Crystal	Symmetry	System	Theory	Remark	Result
Pb2Sn4S3Se3	P-3m1	(10-10) surface, 7.2 Å film	r2SCAN+rVV10	-	surface energy 0.40 J/m2
trigonal WAlC2	P3m1	B-for-C substitution (B_C) (next to 1 Al and 3 W), 1 of 18 replaced	PBEsol	-	density of states within about 0.4 eV of the Fermi level 0.357 states/eV per atom
cubic VMo3	Fm-3m	-	PBEsol	-	volume 14.7 Å³/atom
monoclinic InGa2P3	C2	neutral missing Ga atom (V_Ga) (site 1 of 2), 36-site supercell	HSE06	doubtful: the run may have ended in a false, metastable or unconverged electronic or spin state	theoretical widest gap near the Fermi level 1.895 eV; theoretical gap between filled and empty levels 0.000 eV
orthorhombic NbNiGe	Pnma	-	MACE-MPA-0 (machine-learned potential)	-	volume 14.5 Å³/atom
TaCo6Al5	Cmmm	neutral Co vacancy (8-fold site), 36-atom cell	r2SCAN	-	density of states within about 0.4 eV of the Fermi level 0.390 states/eV per atom; spin polarisation near the Fermi level 33.56 %; net spin moment of the cell 7.054 μB; largest spin moment on one atom 0.777 μB
monoclinic K2Li2HfSe4 (010)	C2/m	6.0-Å-thick slab	N12-SX	-	ionization energy 3.50 eV
W3TaNb2Pt6	C2/m	-	PET-OMat-S (machine-learned potential)	-	volume 16.0 Å³/atom
hexagonal Ca2MgRh3	P6_3/mmc	-	MACE-MPA-0 (machine-learned potential)	-	shear modulus (Hill average) 30.49 GPa; Young's modulus (Hill average) 81.58 GPa; elastic constant C11 139.8 GPa; elastic constant C12 68.54 GPa; elastic constant C13 52.13 GPa; elastic constant C33 131.9 GPa
Zr2CuTe4	I41/amd	-	HSE06	-	density of states within about 0.4 eV of the Fermi level 0.400 states/eV per atom
orthorhombic Ru4Ni	Immm	-	r2SCAN+rVV10	-	theoretical band gap 0.00 eV
rhombohedral Ca2NH (11-20)	R-3m	7.1-Å-thick slab	BEEF-vdW	-	ionization energy 3.18 eV
trigonal InGa5As4Sb2	P3m1	neutral As-on-Ga antisite (As_Ga) (site 2 of 5), 36-atom supercell, referenced to the pure elements	LDA	doubtful: it includes the strain energy of another functional's geometry	defect formation energy 1.52 eV
tetragonal Sn3GeSi2	I-4m2	-	r2SCAN	-	lattice constant a 4.278 Å; lattice constant c 18.15 Å; density 4.847 g/cm³; mean distance to the nearest neighbour 2.614 Å; mean distance from Ge to its 4 nearest neighbours 2.640 Å
CaZnAl	C2/m	Cd substituting for Zn, 1 in 12	PBEsol	-	density of states within about 0.4 eV of the Fermi level 0.481 states/eV per atom
triclinic SrAu10Zn2	P-1	neutral Zn self-interstitial (Zn_i), 26-site supercell	r2SCAN+D3(BJ)-ATM+SOC	-	density of states within about 0.4 eV of the Fermi level 0.282 states/eV per atom